An O atom (in a molecule with no bond to the surface; bonded to P; accepting 2 H bonds from O) of intact adsorbed BuPO3H2 on amorphous SiO2 with 4.1 OH per nm² (coverage 0.69 per nm²) was studied in r2SCAN on r2SCAN+rVV10 geometries (remark: one small patch, and a learned potential made the glass; the surface is metastable, as it has a lower form), where its Bader effective charge of oxygen in the ground state equals -1.50 e, its final-state partial charge on O from Bader analysis, including the charge of the core hole equals -0.84 e and its gain in QTAIM electron population of the adsorbate due to the core hole (exaggerates the charge transfer) equals 0.10. the gas-phase dissociative ionization e⁻ + GaF3(SMe2) → GaF2(SMe2) + F⁺ + 2 e⁻ was studied in ωB97M-V//ωB97X-D3(BJ) (remark: not checked against measurements), where its thermodynamic energy threshold E_thr at 0 K equals 22.91 eV. An O atom (bonded to 1 In and 3 Zn; 3.37 Å from the defect) at an O vacancy (charge +2; the missing O was bonded to 1 In and 3 Zn; nearest metals In at 1.6 Å, Zn at 2.5 Å, Zn at 2.5 Å, Zn at 2.7 Å and Ga at 3.0 Å) in amorphous In-Ga-Zn oxide (In:Ga:Zn = 1:1:4) was studied in r2SCAN meta-GGA (remark: such values missed their lab check; a learned potential made the glass), where its C_Q(¹⁷O) equals 3.51 MHz and its asymmetry ηQ of the quadrupole coupling tensor equals 0.37. Within HSE06 hybrid DFT, the nitrogen-on-oxygen substitutional defect in InGaZnO4 (amorphous, 270 K/ps cooling) (at an O site originally bonded to Zn at 2.00 Å, Zn at 2.00 Å, In at 2.09 Å, Ga at 2.26 Å, Fermi level at the conduction band minimum, against ½N2 and ½O2) (remark: a learned potential made the glass; not checked against measurements, and a related check on crystals missed; one site in one model; includes a lasting rearrangement of the glass) is found to have a formation energy of the defect in the +1 charge state of 4.72 eV.